First-principles data

Q: What does DFT (r2SCAN) give for V5Ni [P2/m] (biaxial ε∥ = +1%, (001) plane)?
A: The longest Ni bond length in the first coordination shell is 3.026 Å.

Q: What does DFT-PBEsol give for In2SnTe5 [P1] (remark: doubtful: the gap is so narrow that the bands may be inverted)?
A: The hole effective mass (harmonic mean over directions) is 0.263 m₀.